Calculated properties

- reaction BH3* + Cl* → BH2* + HCl* on Rh(111) precovered with 4.0 Cl per nm², 1.01 nm² surface supercell: optB88-vdW//rev-vdW-DF2 (remark: the same calculation in rev-vdW-DF2 missed its lab check on clean surfaces' barriers; an adsorbed state may be short-lived; only an estimate, as no saddle converged; the top lies below the separated reactants or products) reverse activation barrier from the separately adsorbed products -0.03 eV
- gaseous SnF(OH)2, name: fluorodihydroxotin: ωB97X-D3(BJ) zero-point energy 0.747 eV, lowest harmonic wavenumber 66 cm-1, highest harmonic wavenumber 3871 cm-1
- hydroxylated monoclinic HfO2(-111), with 2.3 terminal OH and 2.3 bridging OH per nm², As atom (bonded to 3 H, and to Hf of the surface) of intact adsorbed AsH3, coverage 0.76 per nm²: HSE06 ΔSCF on r2SCAN+rVV10 geometries (remark: not checked against measurements) core-level As 3d5/2 binding-energy shift (relative to As bonded to 3 H in gaseous AsH3) -0.74 eV
- clean Si(001)-(2×1) surface, band of the bend of SiH bonded to two Cl and Ge (the lower in wavenumber of 2 such; one mode per cell) at the reacting site after the step SiH2Cl2(g) → SiHCl2* + H* (at the two atoms of one dimer (bare Si and bare Ge)), 2.4 nm² supercell: PBEsol (remark: not checked against measurements; the product may have lower forms) infrared intensity (per cell, field normal to the surface) 76 km/mol
- α-cristobalite SiO2(101) with 4.9 single silanols per nm², reaction O-Hf(NEtMe)3* → O-HfH(NEtMe)2* + MeN=CHMe (β-hydride elimination; following O-H* + Hf(NEtMe)4 → O-Hf(NEtMe)3* + HNEtMe; the grafted Hf is bonded to one O and one OH of the surface), 1.63 nm² cell: transition-state theory on HSE06-D3(BJ)//r2SCAN+rVV10 (remark: not checked against measurements; the products lie above the transition state; the saddle may be that of another motion) log10 of the rate constant of crossing the barrier in s⁻¹ (100 °C) -9.5, log10 of the rate constant of crossing the barrier in s⁻¹ (200 °C) -4.8, log10 of the rate constant of crossing the barrier in s⁻¹ (300 °C) -1.7, log10 of the rate constant of crossing the barrier in s⁻¹ (400 °C) 0.5
- gaseous InMe2(OSiMe3)⁻, doublet, anion of: dimethyl(trimethylsiloxo)indium: ωB97X-D3(BJ) zero-point energy 5.015 eV
- InGaZnO4 (P2/m, No. 10), defect pair of a substitutional nitrogen impurity at the oxygen site and a substitutional tin impurity at the gallium site, cation-ordered structure, lowest-energy configuration for each charge state: HSE06 (remark: not checked against measurements) relaxation volume (charge +1, Fermi level at the valence band top) 11.9 Å³, relaxation volume (charge +1, Fermi level at the conduction band bottom) 15.6 Å³
- ZnTe (F-43m, No. 216), substitutional silicon impurity at the tellurium site: HSE06 zero phonon line (electron capture at charge -1) 1.19 eV, relaxation energy (electron capture at charge -1) 0.32 eV, mean phonon energy (electron capture at charge -1) 27 meV, lower bound on the Huang Rhys factor (electron capture at charge -1) 11.9, classical barrier to nonradiative capture (electron capture at charge -1) 0.60 eV, emission peak if radiative (electron capture at charge -1) 0.87 eV
- H2O2 + GeH(OH)(SiH3)2 reaction yielding H2O + GeH(OH)(SiH3)(OSiH3) in water, pure water as a continuum only, non-dissociated solutes at 1 mol/L: ωB97M-V/SMD//B3LYP-D4 (remark: checked against only a few measurements) Gibbs energy of reaction at 25 °C -447.1 kJ/mol, electronic energy of reaction -462.8 kJ/mol
- bare Co(0001) as against amorphous SiO2 with 4.1 × 10¹⁴ OH/cm², initial uptake of HfCl4 after the inhibitor acetic acid (100 Pa; a layer with a one-molecule gap in each cell wherever it stays), precursor pressure of 10 Pa: transition-state theory on r2SCAN+rVV10 (no better than guessing on published processes) (remark: this method missed its lab check on sticking probabilities; first steps on ideal surfaces, not a film's selectivity; one patch of a glass that a learned potential made; the slab has a lower form; this approach missed its lab check on selectivity; uptake on SiO2 may be too low) log10 of the uptake rate on Co(0001) over that on SiO2 (150 °C) 0.0
- bare Ru(0001) as against amorphous SiO2 with 4.1 × 10¹⁴ OH/cm², initial uptake of (1,3-cyclohexadiene)(p-cymene)ruthenium after the inhibitor acetic acid (100 Pa; a full layer wherever it stays), precursor pressure of 10 Pa: transition-state theory on r2SCAN+rVV10 (no better than guessing on published processes) (remark: this method missed its lab check on sticking probabilities; first steps on ideal surfaces, not a film's selectivity; one patch of a glass that a learned potential made; the limits are for a further step that takes 1 s or no time; the slab has a lower form; this approach missed its lab check on selectivity; uptake on Ru(0001) is rough; uptake on SiO2 may be too low) lower limit of log10 of the uptake rate on Ru(0001) over that on SiO2 (150 °C) -19.0, lower limit of log10 of the uptake rate on Ru(0001) over that on SiO2 (250 °C) -14.9, upper limit of log10 of the uptake rate on Ru(0001) over that on SiO2 (150 °C) -6.1, upper limit of log10 of the uptake rate on Ru(0001) over that on SiO2 (250 °C) -1.8
- the gas-phase dissociative ionization e⁻ + SnH2Cl2 → SnH2Cl⁺ + Cl + 2 e⁻: B2GP-PLYP-D3(BJ)//ωB97X-D3(BJ) (remark: not checked against measurements) thermochemical threshold energy at 0 K 11.67 eV
- gas-phase dissociation ZrMeF → ZrMe + F: PBE0-D3(BJ)//ωB97X-D3(BJ) (remark: not checked against measurements; a ground state's spin is unsure) bond dissociation energy at 0 K 6.70 eV
- CHCCH* fragmentation step giving CHC* + CH* on an Mo(110) slab: optB88-vdW//rev-vdW-DF2 (remark: not checked against measurements) reaction energy (each species adsorbed separately) -0.83 eV
- gaseous AlFBr, name: bromofluoroaluminium: ωB97M-V//ωB97X-D3(BJ) change in the cation's energy on relaxing from the neutral's geometry -0.92 eV, change in the anion's energy on relaxing from the neutral's geometry -0.46 eV
- complexation equilibrium [Zn(C2O4)(H2O)4](aq) + C2O4²⁻(aq) ⇌ [Zn(C2O4)2(H2O)]²⁻(aq) + 3 H2O, ligand, in any protonation state: oxalate: ωB97M-V/SMD//B3LYP-D4 with 12 explicit outer waters (remark: this method missed its lab check; the method's mean absolute error on like measurements is 1.8 log units) log10 of the binding constant at 25 °C 3.6, standard Gibbs energy of reaction at 25 °C -20.3 kJ/mol
- bare (0001) face of ruthenium, reaction PhSH → SPh* + H* (by S-H scission; PhSH = benzenethiol), 1.01 nm² surface unit cell: r2SCAN+rVV10 (remark: not checked against measurements) reaction energy (from the separated reactants to the adsorbed products, with the surface annealed) -5.01 eV
- Al(acac) adsorbed on Cu(111), acac: acetylacetonate: rev-vdW-DF2 (remark: this method missed its lab check) formation energy (against Al(s), CH4(g), H2O(g) and H2(g)) 2.94 eV
- w-AlN:Er with Er at 50% of cation sites, zero stress, single Al24Er24N48 SQS, homogeneous polarization switching via the nonpolar h-BN-like phase: LDA (remark: not checked against measurements) switching barrier 106.6 meV per formula unit, energy of the reversed state relative to the start, with the dopants left in place 6.1 meV per formula unit, spontaneous polarization (half the charge switched along c) 86.1 μC/cm²
- titanium-doped HfO2 in the polar Pca2_1 phase, Ti on 6.25% of cation sites, ε_biax = -1%, (111) film, one Hf30Ti2O64 SQS, monodomain, axes: 1 long, 3 along P (P = 0 in fluorite): PBEsol (remark: not checked against measurements) elastic constant C44 91 GPa, elastic constant C55 94 GPa, elastic constant C66 137 GPa
- amorphous oxide with a metal composition of In:Ga:Zn = 2:3:1, O atom (bonded to 1 In, 2 Ga and 1 Zn; 2.73 Å from the defect) at an O vacancy (charge 0; the missing O was bonded to 1 In and 2 Ga; nearest metals Ga at 1.5 Å, Ga at 1.5 Å, In at 2.3 Å, Ga at 2.7 Å and Ga at 3.5 Å): r2SCAN (remark: such values missed their lab check; a learned potential made the glass; the sign means little, as η is near 1) quadrupole coupling C_Q of ¹⁷O -3.11 MHz, field-gradient asymmetry η 0.91
- NiSi (Pnma, No. 62), Ni excess of 0.2 at.%: PBEsol + dilute-defect thermodynamics (remark: the same calculation in r2SCAN missed its lab check on diffusion in compounds) effective activation energy at 300 °C of diffusion by the Si vacancy, formation plus migration (along b) 1.67 eV, effective activation energy at 300 °C of diffusion by the Ni antisite-vacancy pair, formation plus migration (along b) 1.49 eV, effective activation energy at 300 °C of diffusion by the divacancy, formation plus migration (along b) 3.35 eV, effective activation energy at 300 °C of diffusion by the Ni interstitial, formation plus migration (along b) 2.43 eV, effective activation energy at 300 °C of diffusion by the Si interstitial, formation plus migration (along b) 4.86 eV
- 3C-SiC (F-43m, No. 216), defect pair of a substitutional oxygen impurity at the carbon site and hydrogen at an interstitial site, lowest formation energy configuration for each q: HSE06 (remark: the pair may not be bound; not checked against measurements) transition level above valence band (+3/+1) 0.42 eV, pressure coefficient of the transition level's height above the valence band (+3/+1) 8 meV/GPa, pressure coefficient of the transition level's depth below the conduction band (+3/+1) -10 meV/GPa
- gas-phase reaction V(NtBu)(NEtMe)3 → V(NtBu)(NEtMe)2 + NEtMe: a collision-limit estimate on ωB97M(2)//PBE0-D3(BJ) (remark: not checked against measurements; far from the other functionals) log10 of an upper bound on the high-pressure rate constant in s⁻¹ (200 °C) -14.7, log10 of an upper bound on the high-pressure rate constant in s⁻¹ (300 °C) -8.5, log10 of an upper bound on the high-pressure rate constant in s⁻¹ (400 °C) -4.1
- Ge(110) surface with each topmost Ge atom bonded to one H atom, etch step (*Ge)(*GeH)GeF2 + HF(g) + H2O(g) → (*Ge)GeF3 + *GeH2 + H2O(g) (HF breaking the Ge-Ge chain bond, with H2O as the proton's relay; once the site has reacted with 1 HF), 1.36 nm² supercell: r2SCAN+rVV10 length of the new Ge-F bond in the product 1.74 Å, length of the new Ge-H bond in the product 1.53 Å
- (Zn, Ta)-codoped w-GaN with Zn on 4.17% and Ta on 2.08% of cation sites, zero stress, single Ga45Zn2TaN48 SQS, homogeneous polarization switching via the nonpolar h-BN-like phase: HSE06 on r2SCAN+rVV10 geometries (remark: not checked against measurements) switching barrier 443.7 meV per formula unit
- amorphous SiO2 film on amorphous InGaZnO4, Ga atom (bonded to 3 O at 1.79 to 1.85 Å and 1 F at 1.90 Å; bonded to the added F; 2.7 Å into the amorphous InGaZnO4 from the interface) at an O vacancy with added F (charge +1; 1.3 Å into the amorphous InGaZnO4 from the interface) in a stack: HSE06 ΔSCF (remark: atoms' shifts narrowly missed their lab check; one small model of the interface; includes a wider rearrangement of the stack) core-level Ga 2p binding-energy shift (relative to the same atom without the defect) 0.77 eV
- the reaction Al(CH3)Cl2* → AlCl2* + CH3* on Al-terminated Al3Ti(110): harmonic transition-state theory on optB88-vdW//rev-vdW-DF2 (remark: the same calculation in rev-vdW-DF2 missed its lab check on barriers) log10 of the forward rate constant in s⁻¹ (200 °C) 8.4, log10 of the forward rate constant in s⁻¹ (300 °C) 9.1, log10 of the forward rate constant in s⁻¹ (400 °C) 9.5, log10 of the backward rate constant in s⁻¹ (300 °C, per site at unit coverages) 11.6, log10 of the reaction probability per collision from the gas (300 °C) 0.0
- Mg-doped polar orthorhombic HfO2 (Pca2₁) with Mg on 3.12% of cation sites and charge-compensating vacancies on 1.56% of O sites, (111) film, -2% biaxial strain, one Hf31MgO63 SQS: PBEsol (remark: not checked against measurements) mean static permittivity (at fixed strain) 21.1, static permittivity normal to the film (at fixed strain) 22.8, mean optical permittivity 5.07, static permittivity along the long axis a (at fixed strain) 18.8, static permittivity along b (at fixed strain) 22.5, static permittivity along the polar axis c (at fixed strain) 22.0
- bare W(110) versus amorphous SiO2 with 4.1 OH per nm², initial uptake of dicarbonyl(cyclopentadienyl)cobalt with no inhibitor, precursor at 10 Pa: transition-state theory on r2SCAN+rVV10 (no better than guessing on published processes) (remark: this method missed its lab check on sticking probabilities; first steps on ideal surfaces, not a film's selectivity; one patch of a glass that a learned potential made; the slab has a lower form; this approach missed its lab check on selectivity; uptake on SiO2 may be too low; uptake on W(110) may be too high) log10 of the uptake rate on W(110) over that on SiO2 (150 °C) 17.9, log10 of the uptake rate on W(110) over that on SiO2 (250 °C) 15.4, log10 of the uptake rate on W(110) over that on SiO2 (350 °C) 13.6
- the gas-phase dissociative electron attachment e⁻ + GaMe(OSiH3) → Ga(OSiH3) + CH3⁻: PBE0-D3(BJ)//ωB97X-D3(BJ) (remark: not checked against measurements) thermochemical threshold energy at 0 K 0.91 eV
- gas-phase reaction ZnH(NEt2) → ZnH(NHEt) + C2H4: r2SCAN-D4//PBE0-D3(BJ) (remark: not checked against measurements) reaction enthalpy at 298 K 89.3 kJ/mol